{"compound": "TiSbSe4", "space_group": "C2/m", "system": "atomically thin sheet, 1L", "method": "DFT (LDA)", "enthalpy of formation [eV per atom]": -0.57}